First-principles data

amorphous HfO2 film surface carrying 6.7 fluorine atoms per nm², etch step *HfF4 + HF(g) → *HfF4-F + H (on 1 O) (HF splitting its H-F bond), initial first coordination shell of one Hf: O at 1.96, 2.03, 2.03 Å and F at 2.16, 2.18, 2.25, 2.43 Å, in-plane cell area 1.19 nm²; rev-vdW-DF2//r2SCAN+rVV10 (remark: not checked against measurements; one patch of a glass that a learned potential made; one site of one small amorphous model; other bonds change too; the product isn't quite the equation's; the surface is metastable, as it has a lower form); reaction energy (from the separated reactants to the product): -0.69 eV
bare ruthenium(0001), reaction Ru(dmbd)(CO)3 → Ru(dmbd)(CO)2* + CO* (Ru(dmbd)(CO)3 = tricarbonyl(2,3-dimethylbutadiene)ruthenium) at a full inhibitor layer of butanal (bound by butanal → C4H7O* + ½ H2; 3.8 per nm²), 1.57 nm² periodic slab model; r2SCAN+rVV10 (remark: not checked against measurements; the inhibitors move aside, over an unknown barrier); reaction energy (from the separated reactants to the adsorbed products): -0.85 eV
amorphous SiO2 with 4.1 OH per nm², reaction O-H* + Ru(dmbd)(CO)3 → O-Ru(CO)3(dmbd·H)* (Ru(dmbd)(CO)3 = tricarbonyl(2,3-dimethylbutadiene)ruthenium) at a full inhibitor layer of trimethoxy(propyl)silane (bound by Si(nPr)(OMe)3 + H* → SiC5H13O2* + CH4O; 2.8 per nm²), less one molecule per cell,, 1.45 nm² cell; ωB97M-V//r2SCAN+rVV10 (remark: not checked against measurements; one patch of a glass that a learned potential made; the slab has a lower form); reaction energy (from the separated reactants to the adsorbed products): 0.12 eV
bare molybdenum(110), reaction [C4H9S]* + MoCp2H2 → H* + [C4H9S]MoH(C5H5)2* (MoCp2H2 = bis(cyclopentadienyl)dihydridomolybdenum) at a full inhibitor layer of butanethiol (bound by BuSH → C4H9S* + ½ H2; 5.9 per nm²), less one molecule per cell,, 1.54 nm² periodic slab model; optB88-vdW//r2SCAN+rVV10 (remark: not checked against measurements); reaction energy (from the separated reactants to the adsorbed products): -0.21 eV; reaction energy (from the separated reactants to the separated products): 1.77 eV
the reaction Ir(acac)(CO)2* + O* → Ir(CO)2* + CH3C(O)2CHC(CH3)O* on Ir(111), acac: acetylacetonate; rev-vdW-DF2 (remark: this method puts whole depositions too far uphill); reaction energy (each species adsorbed separately): 0.51 eV
*CHNH → *CNH + *H on RuAl(100) (Al-terminated); rev-vdW-DF2 (remark: not checked against measurements); reaction energy (each species adsorbed separately): 0.69 eV
amorphous Si3N4 slab bearing 4.3 NH2 and 4.3 NH per square nanometer of surface, etch step (*N)3SiF + HF(g) → (*N)2SiF2 + *NH (HF breaking the Si-N back bond), attack on the 1.78 Å bond of the Si with pre-reaction bonds to F (1.60 Å) and N (1.73, 1.76, 1.78 Å), in a cell of 1.16 nm²; rev-vdW-DF2//r2SCAN+rVV10 (remark: not checked against measurements; its edge-sharing tetrahedra may be unusually reactive; one patch of a glass that a learned potential made; one site of one small amorphous model; the surface is metastable, as it has a lower form); reaction energy (from the separated reactants to the product): -1.83 eV
bare AlN(10-10), etch step (*Cl)2(*N)AlCl → the surface without it + AlCl3(g) (AlCl3 leaving; once the site has reacted with 3 Cl2), 0.93 nm² cell; r2SCAN+rVV10 (remark: not checked against measurements); reaction energy (to the separated products): 2.60 eV
the reaction CH3CH2CH* → CH3CH2C* + H* on Si-terminated hexagonal MoSi2(10-11); optB88-vdW//rev-vdW-DF2 (remark: not checked against measurements); reaction energy (each species adsorbed separately): 0.25 eV
TiN(100) (clean surface), reaction RuO4 → RuO4* (between the inhibitors) at a full inhibitor layer of acetylacetone (enol) (bound by Hacac → C5H7O2* + ½ H2; 3.4 per nm²), 1.78 nm² periodic slab model; rev-vdW-DF2//r2SCAN+rVV10 (remark: not checked against measurements; other bonds change too); reaction energy (from the separated reactants to the adsorbed products): -2.45 eV
bare tungsten(110), reaction Ta(NMe2)5 → Ta(NMe2)4* + NMe2* (Ta(NMe2)5 = pentakis(dimethylamido)tantalum), 1.13 nm² periodic slab model; optB88-vdW//r2SCAN+rVV10 (remark: not checked against measurements); reaction energy (from the separated reactants to the adsorbed products, with the surface annealed): -3.63 eV
reaction Ti(CH3CH(CH2)CH3)Br3* + H* → TiBr3* + CH3CH(CH3)CH3* on Al-terminated γ-TiAl(110); rev-vdW-DF2 (remark: this method puts whole depositions too far uphill); reaction energy (each species adsorbed separately): 0.00 eV